Simulation summary

gas-phase ion-pair formation e⁻ + SnEt3Cl → SnEt2Cl⁻ + C2H5⁺ + e⁻
functional: B2GP-PLYP-D3(BJ)//ωB97X-D3(BJ)
remark: not checked against measurements
thermodynamic threshold (T = 0 K): 8.51 eV

gas-phase dissociative electron attachment e⁻ + InH2(NMe2) → InH2 + NMe2⁻
functional: r²SCAN-D4//ωB97X-D3(BJ)
remark: not checked against measurements
thermodynamic threshold (T = 0 K): 2.06 eV